According to r2SCAN+rVV10, the reaction Si-H* + SiH2Cl2 → Si-Cl* + SiH3Cl on Si0.5Ge0.5(100)-(2×1):H (1 H per dimer atom) (1.22 nm² supercell) (remark: this method missed its lab check on barriers; one random arrangement of the alloy) has an activation barrier (from the adsorbed state) of 1.46 eV and a transition-state energy (relative to the separated reactants) of 1.16 eV.